First-principles data

HfS2 (P-3m1) with Cl on 2.08% of the S sites (6.2×10²⁰ cm⁻³), bulk layered crystal, periodic array of neutral dopants, at the undoped r2SCAN+rVV10 lattice, no spin-orbit coupling by TASK on r²SCAN+rVV10 geometries (remark: not checked against measurements) => εF − εc for rigid undoped-host bands at matched electron concentration 0.112 eV, rigid-band DOS at EF of the host at the same n-type carrier concentration 9.5e+21 per eV per cm³
wurtzite CdSe, space group P6₃mc (No. 186), doped with Cl at 2.78% of the Se sites (4.9×10^20 cm^-3), neutral dopants in a periodic supercell, lattice constants fixed at the undoped r2SCAN+rVV10 values, without SOC by LAK on r²SCAN geometries (remark: not checked against measurements) => εF − εc for rigid undoped-host bands at matched electron concentration 1.016 eV, rigid-band DOS at EF of the host at the same n-type carrier concentration 1.1e+21 per eV per cm³
F-43m phase of GaP with S-for-P substitution at 6.25% of the P positions (doping level 1.5×10²¹ cm⁻³), non-SOC calculation, ordered array of neutral impurities, host at its undoped r2SCAN lattice constants by LAK on r²SCAN geometries (remark: not checked against measurements; the sampled k-points may miss some valleys) => Fermi level relative to the conduction band minimum of the undoped host at the same electron concentration with a jellium background 0.306 eV
BN in the cubic F-43m structure with 6.25% of the B atoms replaced by Ge (5.3×10²¹ cm⁻³), non-SOC calculation, ordered array of neutral impurities, host at its undoped r2SCAN lattice constants by TASK on r²SCAN geometries (remark: not checked against measurements) => Fermi level relative to the conduction band minimum of the undoped host at the same electron concentration with a jellium background 1.211 eV
α-Ga2O3 (R-3c) with Cl on 2.08% of the O sites (1.3×10²¹ cm⁻³), periodic array of neutral dopants, at the undoped r2SCAN lattice, no spin-orbit coupling by DFT-r2SCAN (remark: not checked against measurements) => εF − εc for rigid undoped-host bands at matched electron concentration 1.280 eV, rigid-band DOS at EF of the host at the same n-type carrier concentration 2e+21 per eV per cm³
ZnTe:Br (F-43m, N_Br = 5.6×10²⁰ cm⁻³, 3.12% of Te sites), neutral dopants in a periodic supercell, lattice constants fixed at the undoped r2SCAN+rVV10 values, without SOC by TASK on r²SCAN geometries (remark: not checked against measurements) => εF − εc for rigid undoped-host bands at matched electron concentration 0.473 eV, rigid-band DOS at EF of the host at the same n-type carrier concentration 3.8e+21 per eV per cm³
α-phase Ga2O3 (space group R-3c) with 6.25% of the Ga atoms replaced by Hf (2.6×10²¹ cm⁻³), non-SOC calculation, ordered array of neutral impurities, host at its undoped r2SCAN lattice constants by DFT-r2SCAN (remark: not checked against measurements) => εF − εc for rigid undoped-host bands at matched electron concentration 1.804 eV, rigid-band DOS at EF of the host at the same n-type carrier concentration 3e+21 per eV per cm³
β-Ga2O3 (C2/m) with substitutional Ta_Ga at a concentration of 3.2×10²¹ cm⁻³ (8.33% of Ga sites), uncharged dopants in a regular array, each next to 6 oxygen atoms, r2SCAN lattice as before doping, mirror-only site symmetry, SOC ignored by HSE06 on r²SCAN geometries (remark: not checked against measurements; dopant states pin the Fermi level, so the carrier count is an estimate) => Fermi energy EF above the conduction-band minimum (CBM) 1.489 eV